formula, system, method, remark, result
amorphous SiO2 with 4.1 OH per nm², "reaction O-[C3H9Si]* + Hf(OtBu)4 → O-Hf(OtBu)3* + [C3H9Si]OtBu (Hf(OtBu)4 = tetrakis(tert-butoxo)hafnium) at a full inhibitor layer of (dimethylamino)trimethylsilane (bound by SiMe3(NMe2) + H* → SiC3H9* + C2H7N; 2.8 per nm²), 1.45 nm² cell, gas at 10 Pa", transition-state theory on r2SCAN+rVV10, not checked against measurements; one patch of a glass that a learned potential made; the slab has a lower form; with estimated vibrations, "log10 of the net rate per site in s⁻¹ at 150 °C, ignoring competing reactions -33.2; log10 of the net rate per site in s⁻¹ at 250 °C, ignoring competing reactions -28.4; log10 of the net rate per site in s⁻¹ at 350 °C, ignoring competing reactions -25.2"
a-Si3N4 with 4.3 NH2/nm² and 4.3 NH/nm², "reaction N-H* + MoO2Cl2 → N-MoO2Cl* + HCl at a full inhibitor layer of 1,2-ethanedithiol (bound by ethanedithiol + NH2* → C2H5S2* + NH3; 3.4 per nm²), 10 Pa gas pressure, 1.16 nm² cell", transition-state theory on ωB97M-V//r2SCAN+rVV10, not checked against measurements; its edge-sharing tetrahedra may be unusually reactive; one patch of a glass that a learned potential made; the reference layer relaxed to a lower form; the slab has a lower form; with estimated vibrations, "log10 of the net rate per site in s⁻¹ at 250 °C, ignoring competing reactions -8.8; log10 of the net rate per site in s⁻¹ at 400 °C, ignoring competing reactions -7.0; log10 of the net rate per site in s⁻¹ at 550 °C, ignoring competing reactions -5.8"
clean W(110), "reaction RuCpEt(CO)2 → Ru(C5H5)Et(CO)* + CO* (RuCpEt(CO)2 = dicarbonyl(cyclopentadienyl)(ethyl)ruthenium), 10 Pa gas pressure, 1.13 nm² cell", transition-state theory on optB88-vdW//r2SCAN+rVV10, r2SCAN+rVV10 missed its lab check on sticking probabilities; a higher saddle may lie on the way; an unconfirmed saddle; with estimated vibrations, "log10 of the net rate per site in s⁻¹ at 150 °C, ignoring competing reactions 4.2; log10 of the net rate per site in s⁻¹ at 250 °C, ignoring competing reactions 4.1; log10 of the net rate per site in s⁻¹ at 350 °C, ignoring competing reactions 4.0; log10 of the net rate per site in s⁻¹ at 450 °C, ignoring competing reactions 3.7"
clean Ru(0001), "reaction Ru(EtCp)2 → C14H17Ru* + H* (by C-H scission; Ru(EtCp)2 = bis(ethylcyclopentadienyl)ruthenium) at a full inhibitor layer of bis(dimethylamino)dimethylsilane (bound by SiMe2(NMe2)2 → SiC6H17N2* + ½ H2; 1.9 per nm²), less one molecule per cell,, 10 Pa gas pressure, 1.57 nm² cell", transition-state theory on optB88-vdW//r2SCAN+rVV10, not checked against measurements; an unconfirmed saddle; assumes that the H is carried off; with estimated vibrations, "log10 of the net rate per site in s⁻¹ at 150 °C, ignoring competing reactions 4.2; log10 of the net rate per site in s⁻¹ at 250 °C, ignoring competing reactions 4.1; log10 of the net rate per site in s⁻¹ at 350 °C, ignoring competing reactions 4.1"